We ran DFT (r2SCAN) on an O atom (bonded to 3 Ga; 2.42 Å from the defect) at an O vacancy holding two H (charge +2; as one H on metal and a hydroxyl; the missing O was bonded to 2 Ga and 2 Zn; nearest metals Ga at 1.8 Å, Zn at 2.6 Å, Zn at 2.9 Å, Ga at 3.0 Å and Zn at 3.1 Å) in Ga-Zn-O in the amorphous phase (Ga:Zn at. ratio 1:1) (remark: not checked against measurements; a learned potential made the glass; without the cell's charged background, about 0.2 eV higher per unit of positive charge; with the core hole its sign may differ) and found that its initial-state chemical shift of the O 1s binding energy from its mean in the defect-free film is -0.40 eV and its initial-state chemical shift of the O 1s XPS binding energy from the same atom's defect-free value is 0.04 eV. We ran DFT (r2SCAN) on an O atom (bonded to 3 Ga; 2.56 Å from the defect) at an O vacancy (charge 0; the missing O was bonded to 1 In and 2 Ga; nearest metals Ga at 1.5 Å, Ga at 1.6 Å, In at 2.3 Å, Zn at 3.1 Å and Ga at 3.4 Å) in amorphous In-Ga-Zn oxide (In:Ga:Zn = 1:1:2) (remark: not checked against measurements; a learned potential made the glass; with the core hole its sign may differ) and found that its initial-state chemical shift of the O 1s binding energy from its mean in the defect-free film is 0.55 eV and its initial-state chemical shift of the O 1s XPS binding energy from the same atom's defect-free value is -0.05 eV. When an O atom (bonded to 1 In and 2 Ga; 3.90 Å from the defect) at an O vacancy (charge +2; the missing O was bonded to 1 In and 1 Ga; nearest metals In at 2.4 Å, Ga at 2.5 Å, In at 3.0 Å, Ga at 3.3 Å and Zn at 3.3 Å) in InGaZnO4 in a low-density amorphous state at 4.75 g/cm³ is calculated with DFT (r2SCAN) (remark: not checked against measurements; a learned potential made the glass; includes a lasting rearrangement of the glass; without the cell's charged background, about 0.2 eV higher per unit of positive charge; with the core hole its sign may differ), the initial-state chemical shift of the O 1s binding energy from its mean in the defect-free film is 0.39 eV and the initial-state chemical shift of the O 1s XPS binding energy from the same atom's defect-free value is 0.29 eV. When an O atom (bonded to 1 In and 2 Zn; 3.60 Å from the defect) at interstitial H (charge -1; as H on metal; nearest metals In at 1.9 Å, In at 2.0 Å, In at 2.2 Å, Zn at 2.9 Å and In at 3.5 Å) in amorphous In-Ga-Zn-O (In:Ga:Zn = 5:1:6) is calculated with DFT (r2SCAN) (remark: not checked against measurements; a learned potential made the glass; usually not the lowest form at this charge; includes a lasting rearrangement of the glass; without the cell's charged background, about 0.2 eV higher per unit of positive charge; with the core hole its sign may differ), the initial-state chemical shift of the O 1s binding energy from its mean in the defect-free film is -0.24 eV and the initial-state chemical shift of the O 1s XPS binding energy from the same atom's defect-free value is 0.15 eV. When an O atom (bonded to 2 In and 1 Ga; 3.47 Å from the defect) at interstitial H (charge -1; as H on metal; nearest metals In at 1.7 Å, In at 3.1 Å, In at 3.2 Å, Ga at 3.4 Å and Ga at 3.5 Å) in amorphous In-Ga-Zn-O (In:Ga:Zn = 2:2:1) is calculated with DFT (r2SCAN) (remark: not checked against measurements; a learned potential made the glass; usually not the lowest form at this charge; includes a lasting rearrangement of the glass; without the cell's charged background, about 0.2 eV higher per unit of positive charge; with the core hole its sign may differ), the initial-state chemical shift of the O 1s binding energy from its mean in the defect-free film is -0.30 eV and the initial-state chemical shift of the O 1s XPS binding energy from the same atom's defect-free value is -0.13 eV. We ran DFT (r2SCAN) on an O atom (bonded to 1 In, 1 Ga and 2 Zn; 3.20 Å from the defect) at an O vacancy holding one H (charge +1; as H on metal; the missing O was bonded to 1 In, 1 Ga and 1 Zn; nearest metals In at 1.8 Å, Zn at 2.5 Å, Ga at 2.6 Å, In at 3.2 Å and Zn at 3.4 Å) in amorphous In-Ga-Zn oxide (In:Ga:Zn = 1:1:4) (remark: not checked against measurements; a learned potential made the glass; without the cell's charged background, about 0.2 eV higher per unit of positive charge; with the core hole its sign may differ) and found that its initial-state chemical shift of the O 1s binding energy from its mean in the defect-free film is 0.13 eV and its initial-state chemical shift of the O 1s XPS binding energy from the same atom's defect-free value is 0.15 eV. We ran DFT (r2SCAN) on an O atom (bonded to 3 In and 1 Zn; 2.80 Å from the defect) at an O vacancy (charge +2; the missing O was bonded to 2 In and 1 Zn; nearest metals In at 2.0 Å, In at 2.1 Å, Zn at 2.8 Å, Zn at 3.3 Å and Zn at 3.5 Å) in In-Zn-O in the amorphous phase (In:Zn at. ratio 1:1) (remark: not checked against measurements; a learned potential made the glass; without the cell's charged background, about 0.2 eV higher per unit of positive charge; with the core hole its sign may differ) and found that its initial-state chemical shift of the O 1s binding energy from its mean in the defect-free film is 0.46 eV and its initial-state chemical shift of the O 1s XPS binding energy from the same atom's defect-free value is 0.44 eV. We ran DFT (r2SCAN) on an O atom (bonded to 2 In, 1 Ga and 1 Zn; to 2 In and 1 Ga without the defect; 2.00 Å from the defect) at interstitial H (charge -1; as a hydroxyl; nearest metals Ga at 2.4 Å, In at 2.4 Å, Zn at 2.6 Å, In at 2.8 Å and In at 3.1 Å) in amorphous In-Ga-Zn oxide (In:Ga:Zn = 10:1:1) (remark: not checked against measurements; a learned potential made the glass; metals trap two of the electrons, and in HSE06 such forms are almost never as stable as charge +1; includes a lasting rearrangement of the glass; without the cell's charged background, about 0.2 eV higher per unit of positive charge; with the core hole its sign may differ) and found that its initial-state chemical shift of the O 1s binding energy from its mean in the defect-free film is 0.32 eV and its initial-state chemical shift of the O 1s XPS binding energy from the same atom's defect-free value is 0.21 eV.